triclinic Nb2V5W4 (space group P-1) by r2SCAN => electronic density of states at the Fermi level N(E_F) 1.00 per eV per atom